r2SCAN+rVV10 run on HfSnO4 (#65) finished: W_ad on Ag(111) (r²SCAN+rVV10) = 1.00 J m⁻², γ_int with Ag(111) (r²SCAN+rVV10) = 1.55 J m⁻², W_ad/W_coh with Ag(111) (r²SCAN+rVV10) = 0.43